Calculated properties

- α-quartz SiO2(0001) with 9.7 F per nm², etch step (*O)2SiF2 + HF(g) + NH3(g) → (*O)SiF3 + *OH + NH3(g) (HF breaking the Si-O back bond, with NH3 as the proton's relay), 1.44 nm² cell: r2SCAN+rVV10 (remark: this method missed its lab check on barriers; a barrierless path may exist; a higher saddle may lie on the way; the saddle covers only a later part of the step) barrier height above the first point on the reaction path 0.23 eV, E(TS) − E(separated reactants) -0.81 eV
- Si(100)-2×1 with both atoms of every dimer capped by a single H, reaction Si-H* + SbCl3 → Si-SbCl2* + HCl (ligand exchange on a hydrogen-ended surface), 1.18 nm² cell: RPBE//r2SCAN+rVV10 (remark: not checked against measurements; a lower path may exist) transition-state energy relative to the adsorbed state 1.73 eV, apparent activation energy (TS relative to the separated reactants) 2.03 eV, reverse barrier from the adsorbed products 1.16 eV, max(Ej − Ei) over all states i and later states j of the reaction path, including the desorbed state 2.03 eV
- bare monoclinic HfO2(-111), ligand transfer O* + Htfac → O-H* + tfac* (tfac = trifluoroacetylacetonate), which hands tfac to a top Hf atom (originally bonded to 6 O), 1.31 nm² cell: r2SCAN+rVV10 (remark: not checked against measurements; no saddle was found; the barrier from the intact adsorbed state is unknown) forward activation energy, relative to the initial state (IS) 0.00 eV
- hydrogen-terminated germanium (111) with one Ge-H bond per top-layer atom, etch step (*Ge)GeHCl2 + HCl(g) → *GeH + GeHCl3(g) (HCl breaking the last Ge-Ge back bond), 1.25 nm² cell: HSE06-D3(BJ)//r2SCAN+rVV10 (remark: r2SCAN+rVV10 missed its lab check on barriers; a lower path may exist) intrinsic activation barrier (referenced to the adsorbed reactants) 2.02 eV, E(TS) − E(separated reactants) 1.75 eV, reverse barrier from the adsorbed products 1.81 eV
- vitreous In2O3, reaction In-O + H2 → In-H + H-O of one molecule with one In-O bond, at one 2.23 Å bond picked as typical, with the attacked In bonded to 6 O, and the leaving O to 4 In at angles of 101°, 103° and 114° to the bond: r2SCAN on r2SCAN+rVV10 geometries (remark: barely checked against measurements; a learned potential made the glass; other bonds change too; probably about 0.2 eV too low, to judge by coupled cluster on molecules; the search is unsure in glasses with a metal; reducing the cations instead may be far more favourable) activation barrier ΔE‡ referenced to the molecule's most stable precursor state at the bond 0.56 eV
- Si0.5Ge0.5(100)-(2×1):H (one H per dimer atom), etch step H(g) → H (on the site's neighbour Si), with none of the surface's bonds parted (the first reaction of H• near the Ge-Si back bond of (*Ge)(*Si)GeH2; once the site has reacted with 1 H2), near the site: one Si that starts bonded to Si at 2.35, Si at 2.37, Si at 2.38 and Ge at 2.39 Å, 1.22 nm² cell: r2SCAN+rVV10 (remark: this method missed its lab check on barriers; another bond may react more easily; no saddle was found; one random arrangement of the alloy; semilocal DFT tends to lower or remove radicals' barriers) barrier height above the first point on the reaction path 0.00 eV
- β-Si3N4(0001) slab with 6.0 NH2 and 6.0 NH surface sites per nm², reaction Ga-N-H* + Ti(NMe2)4 → Ga-N-Ti(NMe2)3* + HNMe2 (next cycle's ligand exchange; following N-H* + GaMe3 → N-GaMe2* + CH4 and then N-GaMe2* + NH3 → N-GaMe(NH2)* + CH4 and then N-GaMe(NH2)* + NH3 → N-Ga(NH2)2* + CH4; the grafted Ga is bonded to one N and one NH2 of the surface), 1.50 nm² cell: HSE06-D3(BJ)//r2SCAN+rVV10 (remark: r2SCAN+rVV10 missed its lab check on barriers) transition-state energy above the adsorbed reactants 0.85 eV, ΔE‡ relative to separated reactants -0.04 eV, reverse barrier from the adsorbed products 0.59 eV, overall barrier Eb (biggest climb from any state to a downstream state, up to and including desorption) 0.85 eV
- SiC (4H polytype, (000-1) surface, each top C singly H-terminated), etch step (*Si)3CH + CF3(g) → (*Si)3C• + CHF3(g) (CF3• taking H), 0.98 nm² cell: rev-vdW-DF2//r2SCAN+rVV10 (remark: r2SCAN+rVV10 missed its lab check on barriers; on the hexagonally stacked one of this polytype's two terraces; semilocal DFT tends to lower or remove radicals' barriers) intrinsic activation barrier (referenced to the adsorbed reactants) 0.04 eV, E(TS) − E(separated reactants) -0.14 eV, reverse barrier from the adsorbed products 0.44 eV, max(E_later − E_earlier) over all pairs of states on the reaction pathway, desorption included 0.31 eV
- adsorbate-free InAs(110), reaction As(CH3)3(g) → As(CH3)2* + CH3* (dissociative adsorption; As(CH3)2 goes to the As atom and CH3 to the In atom) at two bonded surface atoms (bare In and bare As), 1.57 nm² cell: r2SCAN+rVV10 (remark: this method missed its lab check on barriers; a lower path may exist) transition-state energy relative to the adsorbed state 2.46 eV, apparent activation energy (TS relative to the separated reactants) 1.37 eV, reverse barrier 2.20 eV
- otherwise pristine AlN(10-10) surface, reaction Al(CH3)2* + H* → AlCH3* + CH4(g) (elimination from an adsorbed fragment; the group's CH3 leaves with the other site's H) at two bonded surface atoms (Al-H and N-Al(CH3)2), 1.23 nm² cell: r2SCAN+rVV10 (remark: not checked against measurements; a higher saddle may lie on the way; the forward barrier counts from a state in which a bond has already changed; the saddle covers only a later part of the step; the surface rearranged as it relaxed) energy barrier from the path's initial state 2.19 eV